First-principles data

r2SCAN+rVV10 gives the etch step (*Ge)(*GeH)2Ge• + SF4(g) → (*Ge)(*GeH)2GeF + SF3(g) (the dangling bond taking F from SF4) on H/Ge(110) at a coverage of one H on every top-layer Ge atom (1.36 nm² slab model) a Ge-F distance at the transition state (a bond that the reaction forms) of 2.35 Å, a scissile F–S bond length in the transition structure of 1.88 Å and a transition-state imaginary frequency ν‡ (lower limit) of 261 cm-1.